Calculated properties

[r2SCAN+rVV10] Rb2PdBr2Cl2 [Cmmm]: electron DOS effective mass = 1.5 m₀, Nc at 300 K = 4.7e+19 per cm³, energy difference between the first and second conduction bands = 3.89 eV, effective mass of a hole (m*h) = 5.2 m₀, mdh* = 5.9 m₀, NV (300 K) = 3.6e+20 per cm³
[r2SCAN+U+rVV10] Cs3MnCl7 [P4/mbm]: electron DOS effective mass = 7.6 m₀, Nc at 300 K = 5.2e+20 per cm³, energy offset of the next same-spin conduction band = 0.00 eV, energy of the opposite-spin conduction band minimum above the CBM = 1.69 eV, effective mass of a hole (m*h) = 4.0 m₀, mdh* = 17 m₀
[r2SCAN+rVV10] Rb3Ce3HfS8 [R-3m]: electron DOS effective mass = 0.59 m₀, Nc at 300 K = 1.1e+19 per cm³, energy offset of the next same-spin conduction band = 0.30 eV, energy of the opposite-spin conduction band minimum above the CBM = 0.04 eV, mdh* = 17 m₀, NV (300 K) = 1.8e+21 per cm³
[r2SCAN+rVV10] K4BaV2S8 [Ibam]: electron DOS effective mass = 4.9 m₀, Nc at 300 K = 2.7e+20 per cm³, energy difference between the first and second conduction bands = 0.01 eV, effective mass of a hole (m*h) = 2.0 m₀, mdh* = 3.7 m₀, NV (300 K) = 1.8e+20 per cm³
[r²SCAN] Tl2Ba4O6(CO3) [No. 8]: electron DOS effective mass = 0.67 m₀, Nc at 300 K = 1.4e+19 per cm³, energy difference between the first and second conduction bands = 0.98 eV, effective mass of a hole (m*h) = 3.0 m₀, mdh* = 3.3 m₀, NV (300 K) = 1.5e+20 per cm³
[r²SCAN] LiY3Si2O8F2 [No. 15]: electron DOS effective mass = 0.96 m₀, Nc at 300 K = 2.4e+19 per cm³, energy difference between the first and second conduction bands = 0.17 eV, effective mass of a hole (m*h) = 5.9 m₀, mdh* = 6.5 m₀, NV (300 K) = 4.2e+20 per cm³
[r²SCAN] YCuW2O8 [P-1]: electron DOS effective mass = 3.1 m₀, Nc at 300 K = 1.4e+20 per cm³, energy difference between the first and second conduction bands = 0.50 eV, effective mass of a hole (m*h) = 3.8 m₀, mdh* = 3.6 m₀, NV (300 K) = 1.7e+20 per cm³
[r2SCAN+rVV10] Cs4ZnO3 [P21/c]: electron DOS effective mass = 0.40 m₀, Nc at 300 K = 6.3e+18 per cm³, energy difference between the first and second conduction bands = 0.34 eV, effective mass of a hole (m*h) = 17 m₀, mdh* = 15 m₀, NV (300 K) = 1.4e+21 per cm³
[HSE06 + spin-orbit coupling] rock-salt PbTe [No. 225]: electron DOS effective mass = 0.15 m₀, Nc at 300 K = 1.4e+18 per cm³
[r2SCAN+rVV10] Ba2MgS2Br2 [I4/mmm]: electron DOS effective mass = 1.1 m₀, Nc at 300 K = 2.7e+19 per cm³, energy difference between the first and second conduction bands = 0.01 eV, effective mass of a hole (m*h) = 0.94 m₀, mdh* = 2.1 m₀, NV (300 K) = 7.6e+19 per cm³
[r2SCAN+U] VO2 [No. 62]: electron DOS effective mass = 1.4 m₀, Nc at 300 K = 4e+19 per cm³, energy offset of the next same-spin conduction band = 0.13 eV, energy of the opposite-spin conduction band minimum above the CBM = 0.90 eV, effective mass of a hole (m*h) = 1.8 m₀, mdh* = 1.9 m₀
[r²SCAN] Cu2Mg(PO4)2 [No. 1]: electron DOS effective mass = 25 m₀, Nc at 300 K = 3.1e+21 per cm³, energy offset of the next same-spin conduction band = 0.19 eV, effective mass of a hole (m*h) = 4.8 m₀, mdh* = 8.0 m₀, NV (300 K) = 5.7e+20 per cm³
[r2SCAN+rVV10] chalcopyrite LiAlTe2: electron DOS effective mass = 0.41 m₀, Nc at 300 K = 6.5e+18 per cm³, energy difference between the first and second conduction bands = 0.48 eV, effective mass of a hole (m*h) = 0.73 m₀, mdh* = 0.74 m₀, NV (300 K) = 1.6e+19 per cm³
[r²SCAN] Sc2SeO6 [P321]: electron DOS effective mass = 1.0 m₀, Nc at 300 K = 2.5e+19 per cm³, energy difference between the first and second conduction bands = 0.32 eV, effective mass of a hole (m*h) = 7.5 m₀, mdh* = 8.9 m₀, NV (300 K) = 6.6e+20 per cm³
[r2SCAN+rVV10] Ca3Sb2 [No. 62]: electron DOS effective mass = 2.4 m₀, Nc at 300 K = 9.6e+19 per cm³, energy difference between the first and second conduction bands = 0.00 eV, effective mass of a hole (m*h) = 1.7 m₀, mdh* = 3.6 m₀, NV (300 K) = 1.7e+20 per cm³
[r2SCAN+rVV10] Rb4AgAuBi2 [C2/m]: electron DOS effective mass = 0.23 m₀, Nc at 300 K = 2.8e+18 per cm³, energy difference between the first and second conduction bands = 0.14 eV, effective mass of a hole (m*h) = 2.6 m₀, mdh* = 6.2 m₀, NV (300 K) = 3.8e+20 per cm³
[r2SCAN+rVV10] Pu2SnCl8 [No. 12]: electron DOS effective mass = 29 m₀, Nc at 300 K = 4e+21 per cm³, energy offset of the next same-spin conduction band = 0.00 eV, mdh* = 25 m₀, NV (300 K) = 3.2e+21 per cm³, ΔE to next VB (same spin) = 0.00 eV
[r²SCAN] ordered LiBr0.2Cl0.8 [No. 12]: electron DOS effective mass = 0.45 m₀, Nc at 300 K = 7.6e+18 per cm³, energy difference between the first and second conduction bands = 1.04 eV, effective mass of a hole (m*h) = 1.2 m₀, mdh* = 3.0 m₀, NV (300 K) = 1.3e+20 per cm³
[r²SCAN] Cs2PbF8 [No. 12]: electron DOS effective mass = 33 m₀, Nc at 300 K = 4.8e+21 per cm³, energy difference between the first and second conduction bands = 1.55 eV, effective mass of a hole (m*h) = 24 m₀, mdh* = 16 m₀, NV (300 K) = 1.6e+21 per cm³
[r²SCAN] ordered Sr0.5Ca0.5S3 [No. 5]: electron DOS effective mass = 1.0 m₀, Nc at 300 K = 2.5e+19 per cm³, energy difference between the first and second conduction bands = 0.06 eV, effective mass of a hole (m*h) = 0.81 m₀, mdh* = 0.79 m₀, NV (300 K) = 1.8e+19 per cm³
[r2SCAN+rVV10] C6H14N8O4S2 [No. 15]: electron DOS effective mass = 12 m₀, Nc at 300 K = 1e+21 per cm³, energy difference between the first and second conduction bands = 0.00 eV, effective mass of a hole (m*h) = 5.0 m₀, mdh* = 8.0 m₀, NV (300 K) = 5.7e+20 per cm³
[r²SCAN] YBi3O6 [R-3]: electron DOS effective mass = 1.2 m₀, Nc at 300 K = 3.5e+19 per cm³, energy difference between the first and second conduction bands = 0.36 eV, effective mass of a hole (m*h) = 3.2 m₀, mdh* = 6.4 m₀, NV (300 K) = 4.1e+20 per cm³
[r2SCAN+rVV10] GeSb4Te6S [No. 164]: electron DOS effective mass = 0.58 m₀, Nc at 300 K = 1.1e+19 per cm³, energy difference between the first and second conduction bands = 0.11 eV, effective mass of a hole (m*h) = 0.13 m₀, mdh* = 0.13 m₀, NV (300 K) = 1.2e+18 per cm³
[r²SCAN] BeGaAlSe4 [No. 82]: electron DOS effective mass = 0.25 m₀, Nc at 300 K = 3.2e+18 per cm³, energy difference between the first and second conduction bands = 0.63 eV, effective mass of a hole (m*h) = 0.88 m₀, mdh* = 2.3 m₀, NV (300 K) = 8.7e+19 per cm³
[r2SCAN+rVV10] C22H24Cl2Cu2F2N4O12 [No. 2]: electron DOS effective mass = 20 m₀, Nc at 300 K = 2.3e+21 per cm³, energy offset of the next same-spin conduction band = 0.23 eV, mdh* = 19 m₀, NV (300 K) = 2.1e+21 per cm³, ΔE to next VB (same spin) = 0.20 eV
[r2SCAN+rVV10] C18H16CuNa2O16 [No. 2]: electron DOS effective mass = 9.3 m₀, Nc at 300 K = 7.2e+20 per cm³, energy offset of the next same-spin conduction band = 1.31 eV, energy of the opposite-spin conduction band minimum above the CBM = 1.35 eV, effective mass of a hole (m*h) = 18 m₀, mdh* = 6.1 m₀
[r2SCAN+rVV10] BaAgAsTe3 [P21/m]: electron DOS effective mass = 0.60 m₀, Nc at 300 K = 1.2e+19 per cm³, energy difference between the first and second conduction bands = 0.49 eV, effective mass of a hole (m*h) = 0.62 m₀, mdh* = 0.90 m₀, NV (300 K) = 2.1e+19 per cm³
[r2SCAN+rVV10] C9H16B10N2 [No. 2]: electron DOS effective mass = 3.0 m₀, Nc at 300 K = 1.3e+20 per cm³, energy difference between the first and second conduction bands = 0.13 eV, effective mass of a hole (m*h) = 7.9 m₀, mdh* = 7.4 m₀, NV (300 K) = 5e+20 per cm³
[r²SCAN] YPdScSe3 [No. 63]: electron DOS effective mass = 1.1 m₀, Nc at 300 K = 2.9e+19 per cm³, energy difference between the first and second conduction bands = 0.19 eV, effective mass of a hole (m*h) = 0.66 m₀, mdh* = 1.2 m₀, NV (300 K) = 3.4e+19 per cm³
[r²SCAN] Ba2PrSbO6 [No. 225]: electron DOS effective mass = 0.39 m₀, Nc at 300 K = 6.1e+18 per cm³, energy difference between the first and second conduction bands = 0.14 eV, effective mass of a hole (m*h) = 2.5 m₀, mdh* = 8.1 m₀, NV (300 K) = 5.8e+20 per cm³
[r²SCAN] CaAsS3 [No. 14]: electron DOS effective mass = 2.4 m₀, Nc at 300 K = 9.2e+19 per cm³, energy difference between the first and second conduction bands = 0.11 eV, effective mass of a hole (m*h) = 2.6 m₀, mdh* = 7.3 m₀, NV (300 K) = 5e+20 per cm³
[r2SCAN+U] BiVO(PO4) [No. 2]: electron DOS effective mass = 2.5 m₀, Nc at 300 K = 9.8e+19 per cm³, energy offset of the next same-spin conduction band = 0.73 eV, mdh* = 32 m₀, NV (300 K) = 4.6e+21 per cm³, ΔE to next VB (same spin) = 0.01 eV